Calculated properties

* Al2BP3, (100) film, about 7 Å thick (on the ordered crystal's own axes): HISS calculated minimum direct band gap 1.928 eV
* L12 TiPt3: optB88-vdW mean density of states in a window of roughly ±0.4 eV centred on E_F 0.830 states/eV per atom